Formula  Symmetry  Case  Functional  Remark  Result
PbCdSSe  P6̄m2  -  LDA  -  atomic volume 30.9 Å^3/atom
beta-NaFeO2-type LiGaSe₂  -  -  WC  -  harmonic mean of the directional hole effective masses 0.526 mₑ
TiVCN  R3m  -  r2SCAN  -  density of states within about 0.2 eV of the Fermi energy 0.414 states/eV per atom; ⟨vF⟩ 4.327 10⁵ m/s
Sc2GeHfO7  Cm  -1% biaxial strain in the (001) plane  revTPSS  -  strain-induced change in total energy 1.946 meV per atom; average in-plane stress (tensile positive) -1.938 GPa
Zr3W3Sb2  R32  -  PET-MAD-S 1.6 (machine-learned potential)  -  Voigt–Reuss–Hill shear modulus 70.31 GPa; VRH Young's modulus 182.6 GPa; C11 245.0 GPa; C12 107.8 GPa; C13 106.3 GPa; C33 227.0 GPa
ZrMoIr2Si2  Pmc21  at 4 GPa  PBE  -  density of states within about 0.4 eV of the Fermi energy 0.496 states/eV per atom
La₂ScAlO₆  R3̄  with the lattice vectors of La₂LuAlO₆  LDA  -  mean nearest-neighbor separation 2.048 angstrom; avg. NN distance at the Sc site (6 neighbors) 2.093 angstrom
ordered Sn₀.₁₂₅Si₀.₈₇₅  R3m  -  PBEsol  -  atomic volume 21.6 Å^3/atom
Sc₆Mn₆OsGa₁₆  Immm  -  PBE  -  maximum local spin moment 2.700 μB
SrScGa₈  C2/m  -  optB86b-vdW  doubtful  density of states within about 0.2 eV of the Fermi energy 0.405 states/eV per atom
In₂NAs  R3m  -  PBEsol  -  density of states within about 0.2 eV of the Fermi energy 0.189 states/eV per atom; ⟨vF⟩ 3.811 10⁵ m/s
MnFe₂CoNi₈  C2/m  +1% [100] uniaxial strain  SevenNet-0 (machine-learned potential)  -  strain-induced change in total energy 0.574 meV per atom; uniaxial stress σ (positive in tension) 1.668 GPa